Simulation summary

Formula & Symmetry & Theory & Valence-band-edge spin splitting calculated with r²SCAN [meV] & Conduction-band-edge spin splitting calculated with r²SCAN [meV] & Coefficient of the k-linear term in the conduction-band-edge spin splitting calculated with r2SCAN [eV Å] & Rashba character of the spin texture around the conduction band minimum in r²SCAN [%] & Fraction of the CBM spin texture along a single axis (r2SCAN) [%] \\
\hline
Bi5LaO9 & Cm, no. 8 & r2SCAN with spin-orbit coupling & 1 & 45 & 0.21 & 61 & 78 \\